DFT results

| compound | space group | functional | remark | density of states N(E) averaged over approximately E_F ± 0.4 eV [states/eV per atom] |
|---|---|---|---|---|
| Pt5SiBi | P4/mmm | vdW-DF-cx | doubtful: the average over energy may be far from the value at the Fermi level itself, and can even change the other way | 0.444 |